When ZrCl4 adsorbate on non-crystalline SiO2 with an areal density of 4.1 OH groups per nm² (non-dissociative adsorption, θ = 0.69 nm⁻²) is calculated with HSE06-D3//r²SCAN+rVV10 (remark: the same calculation in r2SCAN+rVV10 missed its lab check; distant slab atoms move, so it may depend on the cell's size; one small patch, and a learned potential made the glass; the surface is metastable, as it has a lower form), the adsorption energy E_ads (negative = exothermic) is -1.34 eV.